Crystal & Symmetry & Theory & Remark & Energy of mixing from Sr2Ge4Sb3As and Sr2Pb4Sb3As in the Cm structure [meV/atom] \\
\hline
Sr2Pb2Ge2Sb3As & Cm & LDA & doubtful: it includes the strain energy of another functional's geometry & 23.69 \\
monoclinic Sr$_2$PbGe$_3$Sb$_3$As & Cm & LAK & doubtful: it includes the strain energy of another functional's geometry & 22.86 \\